We ran linear response in PBEsol on LuMgIn2 (Cmcm) and found that its electron-phonon coupling λ is 0.36.

When Li9Hg (P4/mmm) is calculated with r²SCAN, for the best-conducting or the mean polarisation, the energy of the lowest plasmon for the best-conducting or the mean polarisation is 7.28 eV.

We ran r²SCAN on bismuth magnesium titanate (Bi2MgTiO6) (P21/c) and found that its magnetic moment is 0.00 μB/atom.

When NaInS2 (R-3m) is calculated with r²SCAN, the density is 3.99 g/cm³, the energy above competing phases is -72 meV/atom and the cohesive energy is 3.45 eV/atom.

We ran r²SCAN on CaMgTi2O6 (P42mc) and found that its volume is 10.5 Å³/atom.

We ran r²SCAN+rVV10 on tetragonal CsAuCl3 perovskite (I4/mmm) and found that its density is 4.98 g/cm³, its energy above competing phases is -29 meV/atom and its cohesive energy is 3.03 eV/atom.

When SrNdBi6 (Fm-3m) is calculated with PBEsol, at 300 K with vibrations, the volume at 300 K with vibrations by PBEsol is 30.88 Å³ per atom.

We ran r²SCAN on Ba4Pd3Si5 (P-6m2) and found that its volume is 25.9 Å³/atom.